Calculated properties

| compound | system | method | remark | migration barrier of the Rh self-interstitial (along [-101]) [eV] | migration barrier of the Rh self-interstitial (along [1-21]) [eV] |
|---|---|---|---|---|---|
| Rh self-diffusion along the coincidence interface of Rh(111) with Si-terminated 3C-SiC(111) | matched at 4:3 surface cells, rotated by 30°, SiC strained by 0.7% and 0.7% | RPBE | the same calculation in r2SCAN missed its lab check; an idealized interface; may depend on the cell's width | 0.98 | 0.98 |